First-principles data

LDA predicts that ZrSeTe (P-6m2) (+1% uniaxial strain along [11-20]) (remark: doubtful) has a N(E) within ~0.2 eV of E_F of 0.397 states/eV per atom.
PBE gives monoclinic Al6AuPtLa2 (Cm) (at 4 GPa) (remark: doubtful) a N(E) within ~0.2 eV of E_F of 0.369 states/eV per atom.
PBE predicts that tetragonal AlRuLa2O6 (P4/mmm) (at 12 GPa) has a N(E) within ~0.2 eV of E_F of 0.336 states/eV per atom.
PBE+D3(BJ) predicts that 1T-titanium ditelluride (in the ZrTe2 lattice) has a N(E) within ~0.2 eV of E_F of 0.480 states/eV per atom, a ⟨v_F⟩ of 3.662 10⁵ m/s, an orientationally averaged unscreened plasma frequency of 2.699 eV, a ħω_p,ab of 2.928 eV, a bare c-axis plasma frequency ω_p,c of 2.171 eV and a direction-averaged ρλ of 29.22 10⁻¹⁶ Ω m².
PBEsol gives TiAs (P63/mmc) (+3% shear strain between [1-100] and [11-20]) a N(E) within ~0.2 eV of E_F of 0.423 states/eV per atom, a strain energy E_s of 2.800 meV atom⁻¹ and a stress in shear of 1.777 GPa.
revTPSS gives ε-ditungsten carbide a N(E) within ~0.2 eV of E_F of 0.557 states/eV per atom.
LDA predicts that eta-AuSn4 (Ccce) (+0.75% biaxial strain in the (010) plane) has a N(E) within ~0.2 eV of E_F of 0.465 states/eV per atom.
rev-vdW-DF2 gives Mg2CuGeO4 (Cm) a N(E) within ~0.2 eV of E_F of 0.322 states/eV per atom.
PBEsol gives monoclinic PdPtSi2 (P2_1/m) a N(E) within ~0.2 eV of E_F of 0.235 states/eV per atom, a VRH shear modulus G of 77.13 GPa and an E_Hill of 202.9 GPa.
MS2 predicts that cubic WSrO3 (Pm-3m) has a N(E) within ~0.2 eV of E_F of 0.328 states/eV per atom.
r²SCAN gives hexagonal WZrN2 (P-6m2) (at 4 GPa) a N(E) within ~0.2 eV of E_F of 0.160 states/eV per atom and a ⟨v_F⟩ of 2.828 10⁵ m/s.
r²SCAN predicts that CuBiO2 (P4mm) has a N(E) within ~0.2 eV of E_F of 0.184 states/eV per atom and a ⟨v_F⟩ of 5.098 10⁵ m/s.
PW91 predicts that NbMoS3 (P21/m) has a N(E) within ~0.2 eV of E_F of 0.352 states/eV per atom.
rev-vdW-DF2 gives tetragonal Al6WNb (P4/mmm) (at 4 GPa) a N(E) within ~0.2 eV of E_F of 0.429 states/eV per atom.
PBEsol gives trigonal ZnMnTe2 (P-3m1) (remark: not the ground state) a N(E) within ~0.2 eV of E_F of 0.576 states/eV per atom, a ⟨v_F⟩ of 4.216 10⁵ m/s, a spin polarization P close to the Fermi level of 0.74 % and a largest single-site spin moment (m_max) of 3.845 Bohr magnetons.
PBE predicts that orthorhombic Ni4Co2FeMn (Pmm2) (+2% strain applied along the [100] axis) has a N(E) within ~0.2 eV of E_F of 0.937 states/eV per atom, a spin polarization P close to the Fermi level of -33.66 %, a largest single-site spin moment (m_max) of 3.090 Bohr magnetons, a strain energy E_s of 1.813 meV atom⁻¹ and a uniaxial stress (tension positive) of 3.005 GPa.
PBEsol predicts that cubic AlPtMo6 (Pm-3) has a N(E) within ~0.2 eV of E_F of 0.517 states/eV per atom.
r²SCAN predicts that orthorhombic BiSbO2Se2 (Cmmm) has a N(E) within ~0.2 eV of E_F of 0.456 states/eV per atom.
LDA (VWN) predicts that cubic SnCo2Zr (Fm-3m) (in the TiCo2Sn lattice) (remark: doubtful: the smearing may have much effect on the result) has a N(E) within ~0.2 eV of E_F of 1.008 states/eV per atom, a ⟨v_F⟩ of 2.141 10⁵ m/s, a spin polarization P close to the Fermi level of -22.13 % and a largest single-site spin moment (m_max) of 0.580 Bohr magnetons.
PBE predicts that monoclinic Pt3IrGe4 (Pm) has a N(E) within ~0.2 eV of E_F of 0.320 states/eV per atom.
PBE predicts that tetragonal TiTaC2 (P4/mmm) has a N(E) within ~0.2 eV of E_F of 0.299 states/eV per atom and a ⟨v_F⟩ of 6.956 10⁵ m/s.
r2SCAN+rVV10 gives Mn2NiCu (R3m) (+3.6% shear strain between [0001] and [11-20]) a N(E) within ~0.2 eV of E_F of 1.188 states/eV per atom and a ⟨v_F⟩ of 2.475 10⁵ m/s.
r²SCAN predicts that trigonal PtPdTe2 (P-3m1) (at 3 GPa) has a N(E) within ~0.2 eV of E_F of 0.474 states/eV per atom.
r2SCAN+rVV10 predicts that Sr2NbWO6 (P4/m) (at 12 GPa) has a N(E) within ~0.2 eV of E_F of 0.230 states/eV per atom.
PBEsol gives a sheet of ZrPbPBr a N(E) within ~0.2 eV of E_F of 0.394 states/eV per atom.
MS2 predicts that cubic InPdCs (F-43m) (at 1.5 GPa) has a N(E) within ~0.2 eV of E_F of 0.445 states/eV per atom and a ⟨v_F⟩ of 3.578 10⁵ m/s.
LDA predicts that rhombohedral GeSi4C5 (R3m) has a N(E) within ~0.2 eV of E_F of 0.162 states/eV per atom.
PBE+SOC gives orthorhombic Sn8CuPd (C222) (+1.2% strain applied along the [100] axis) a N(E) within ~0.2 eV of E_F of 0.411 states/eV per atom.
rSCAN gives rhombohedral WTaC2 (R-3m) a N(E) within ~0.2 eV of E_F of 0.377 states/eV per atom and a ⟨v_F⟩ of 7.373 10⁵ m/s.
vdW-DF-cx predicts that NbSnS2Se2 (P3m1) (-0.8% biaxial strain in the (0001) plane) has a N(E) within ~0.2 eV of E_F of 0.403 states/eV per atom.
PBE gives CoPtAl2 (P4/mmm) a N(E) within ~0.2 eV of E_F of 0.344 states/eV per atom, a ⟨v_F⟩ of 6.454 10⁵ m/s, a spin polarization P close to the Fermi level of 23.62 % and a largest single-site spin moment (m_max) of 0.781 Bohr magnetons.
RPBE predicts that Ta5NbN3 (Cm) has a N(E) within ~0.2 eV of E_F of 0.362 states/eV per atom.